{"formula": "SrSc2S4", "sg": "Pnma", "case": "(100) surface, ending in Sr over S, from the bulk band edges", "xc": "r2SCAN", "CBM depth below vacuum [eV]": 3.0}
{"formula": "(22-1)-oriented α-KHoW2O8 surface", "case": "terminated by O over KWO, from the bulk band edges", "xc": "r2SCAN", "remark": "4f levels left out", "CBM depth below vacuum [eV]": 3.1}
{"formula": "Ba2GdMoO6", "sg": "C2/m", "case": "(001) surface, ending in O over 2 Ba, from the bulk band edges", "xc": "r2SCAN+U", "CBM depth below vacuum [eV]": 1.6}
{"formula": "(001)-oriented Ag2MgSnSe4 surface", "sg": "I-42m, No. 121", "case": "terminated by a half layer of Ag over 2 Se, from the bulk band edges", "xc": "r2SCAN+rVV10", "CBM depth below vacuum [eV]": 4.8}